First-principles data

a shorted capacitor of polar (Pca21) Hf0.5Zr0.5O2 (001) between Mo(110) electrodes, 8 cation planes thick, ordered alloy, bcc Mo strained to fit the film, abrupt single-domain model, polarization counted from cubic fluorite, with Ta in place of all the outermost cations and 1/2 O added for each outermost cation at its top interface, polarized toward the top interface by LDA on r2SCAN+rVV10 geometries (remark: not checked against measurements) -> normal component of the electric field within the film (negative if directed against the polarisation) -0.9 MV/cm